Calculated properties

With DFT-r2SCAN, we obtain for KNaMn<sub>2</sub>Fe<sub>2</sub>As<sub>4</sub> in Cmm2, No. 35 a near-Fermi-level density of states (DOS, window half-width ≈ 0.4 eV) of 0.530 states/eV per atom, a spin polarisation of the electronic states near the Fermi level of 1.64 % and a maximum local spin moment of 2.648 μB. With BLYP, we obtain for Nb<sub>2</sub>Cr<sub>2</sub>CN in P2<sub>1</sub>/m, No. 11 a near-Fermi-level density of states (DOS, window half-width ≈ 0.4 eV) of 0.459 states/eV per atom. With DFT-PBEsol, we obtain for VCr in Pm-3m (remark: doubtful) a ΔE<sub>mix</sub> vs. Im-3m V and Im-3m Cr of -86.53 meV per atom. With optB88-vdW, we obtain for Cl<sub>Br</sub><sup>0</sup> in VBrCl in Cm, No. 8 (cell size N<sub>atoms</sub> = 36) a calculated maximum gap around the Fermi energy of 1.295 eV and a calculated E<sub>gap</sub> (HOMO-LUMO) of 1.295 eV.